* YTiSi [P4/nmm, tetragonal], neutral H interstitial defect (H_i), 24 atoms per supercell, pure elements as reference: DFT-PBE ΔE_f -0.74 eV
* 2H-aluminum nitride, neutral H interstitial defect (H_i), 36-atom simulation cell, Al-rich chemical potentials: DFT-PBE ΔE_f 2.86 eV
* IrNi7Ge2Si6 [Pm, monoclinic], neutral Si self-interstitial (Si_i), 32 atoms per supercell, pure elements as reference: DFT (LDA) (remark: doubtful: it includes the strain energy of another functional's geometry) ΔE_f 1.52 eV
* anti-NiAs-type niobium nitride, neutral Nb vacancy (VNb), 36-atom simulation cell, Nb-rich chemical potentials: DFT-PBEsol ΔE_f 2.36 eV